{"compound": "single Ru adatom on the Ta(110) surface whose outermost layer is one-quarter Mn", "method": "PBEsol", "remark": "the clean slab's structure differs between functionals; the added element's arrangement is assumed", "place-exchange energy with a surface atom [eV]": -0.079}
{"compound": "reaction HfH(cyclo[CCHCHCHCH])Cp(NH)Cl* → HfH(cyclo[CCHCHCHCH])CpCl* + NH* on Hf/N-terminated HfN(100)", "method": "r²SCAN+rVV10//rev-vdW-DF2", "remark": "the same calculation in rev-vdW-DF2 missed its lab check; the barrier may be too low, as DFT didn't follow the whole path", "Ea from the adsorbed reactant [eV]": 2.18}
{"compound": "gallium nitride (GaN)", "system": "F–Ca defect pair (F_i–Ca_Ga), charge -1, C1 symmetry, local vibrational mode: the 7th highest of 9, in a phonon gap", "method": "r²SCAN", "proportion of the vibrational mode's kinetic energy localised on the fluorine of the defect": 0.64, "fraction of the mode's kinetic energy on one N atom 2.36 Å from the defect F atom": 0.11, "kinetic energy distribution (KED) fraction for one calcium atom 2.18 Å from the defect's fluorine": 0.07, "angle between the c axis and the displacement of the defect F atom [°]": 58}
{"compound": "gas-phase proton-transfer reaction ScBrF2 + HF → ScF3 + HBr", "method": "collision-limit rate theory on PBE0-D3(BJ)//ωB97X-D3(BJ)", "remark": "the same calculation in ωB97M-V missed its lab check on rates; no saddle was found, and the real rate may be far lower", "upper bound on log10 k_HPL at 100 °C (k in cm³/molecule/s)": -9.3, "upper bound on log10 k_HPL at 200 °C (k in cm³/molecule/s)": -9.3, "upper bound on log10 k_HPL at 300 °C (k in cm³/molecule/s)": -9.3, "upper bound on log10 k_HPL at 400 °C (k in cm³/molecule/s)": -9.3}
{"compound": "wurtzite GaN co-doped with Zn (25% of cation sites) and Sn (25% of cation sites)", "system": "fully relaxed, single Ga24Zn12Sn12N48 SQS, single domain", "method": "HSE06", "remark": "not checked against measurements", "stress-form piezoelectric constant (e33) [C m⁻²]": 0.96, "stress-form piezoelectric constant (e31) [C m⁻²]": -0.45, "stress-form piezoelectric constant (e15) [C m⁻²]": -0.32, "e31,f [C m⁻²]": -0.72}
{"compound": "perovskite-type CaTiO3 with 2 Er on the Ti sublattice and 1 vacancy on the O sublattice per 8 formula units", "system": "lowest-energy configuration found, zero stress, space group P1, pseudocubic axes with a ≤ b ≤ c", "method": "PBEsol", "remark": "the same calculation in PBEsol on the r2SCAN+rVV10 structure missed its lab check", "electronic dielectric constant along a": 5.05, "ε^∞_bb": 4.97, "clamped-ion dielectric constant in the c direction": 4.77}
{"compound": "Ti diffusion along the Σ13 (510)[001] STGB in bcc Mo", "method": "RPBE", "remark": "the same calculation in r2SCAN missed its lab check", "energy of the segregated solute minus that at its most stable site in bulk Mo [eV]": -0.12}
{"compound": "aluminum arsenide (AlAs)", "system": "Ge_i diffusion, path: the lowest for long-range travel, charge +2", "method": "r²SCAN", "remark": "not checked against measurements", "migration energy ΔEm [eV]": 1.60, "activation volume for migration (positive when the barrier increases with pressure) [Å3]": 7.4, "strain derivative of the migration barrier for biaxial strain in the (001) plane (tensile positive) [meV/%]": -37, "minimum strain derivative of the migration barrier over orientations, uniaxial stress along [110] (tensile strain positive) [meV/%]": -53, "maximum strain derivative of the migration barrier over orientations, uniaxial stress along [110] (tensile strain positive) [meV/%]": 17}
{"compound": "W-for-Si substitution near the Si4O5N2/Si(001) interface", "system": "1.4 Å into the amorphous Si4O5N2 from interface 2, at a site bonded to 1 N + 3 O, Fermi level at the VBM of Si, against bcc W and Si", "method": "HSE06", "remark": "one site in one model; includes a wider rearrangement of the stack; a hybrid's energy for a metal is a doubtful reference; not checked against measurements", "formation energy for a defect charge of +2 [eV]": 5.33}
{"compound": "amorphous multicomponent oxide with In, Ga and Zn cations in a mole ratio of 2:1:1", "system": "O atom (neighbours Ga at 1.98 Å (which has 5 O), In at 2.11 Å (5 O), In at 2.20 Å (6 O), In at 2.32 Å (6 O)), no defects, quench #8, broadening = 1 eV, energy calibrated to expt. ZnO peak", "method": "r²SCAN with half a core hole", "remark": "not checked against measurements; a learned potential made the glass", "X-ray absorption cross-section σ at O K-edge peak 1 of 2 [Mb]": 1.16, "O K-edge XAS intensity at the top of peak 2 of 2 (as a cross section) [Mb]": 0.99}
{"compound": "HfZrO4", "space_group": "Pc", "system": "F on O's site next to Ti on Hf's site, polar orthorhombic phase, Hf and Zr in alternate (001) planes, charge +2, spin 1/2, on the O site with 1 Hf and 2 Zr at a mean 2.11 Å, about C1 symmetry, nucleus: Zr with 7 O at 2.02 to 2.36 Å, 2.36 Å from the atom with the most spin", "method": "PBEsol on HSE06 geometries", "remark": "not checked against measurements", "⁹¹Zr quadrupole coupling constant CQ [MHz]": -43.2}
{"compound": "the second transition state in the aqueous cleavage of the Ge-Si bond of Ge(OH)F2-SiH3 (a cluster model of SiGe) by F⁻", "system": "3 further explicit waters, etchant at 1 mol/L, associative path; at this point: Ge-O forms, Ge-Si breaks and H transfer", "method": "ωB97M-V/SMD//B3LYP-D4", "bond order (Wiberg) of the Ge–Si linkage to the departing fragment": 0.12, "IAO-derived charge of the germanium center [e]": 1.83, "charge of the departing Si atom in the intrinsic atomic orbital basis [e]": -0.17, "Wiberg bond index of the forming Ge–O bond": 0.52}